First-principles data

## Y2Ru2GeSi [Pmn21, orthorhombic], +1.5% strain along the [100] axis, no transverse cell relaxation
GGA-PBE results
density of states within about 0.4 eV of the Fermi level: 0.674 states/eV per atom
energy relative to the unstrained cell: 2.239 meV/atom
uniaxial stress, positive in tension: 2.683 GPa

## Cd3SSeTe [P3m1, trigonal]
PET-OMAD-S (machine-learned potential) results
shear modulus (Hill average): 14.29 GPa
Young's modulus (Hill average): 39.07 GPa
elastic constant C11: 71.82 GPa
elastic constant C12: 38.48 GPa
elastic constant C13: 34.90 GPa
elastic constant C33: 80.88 GPa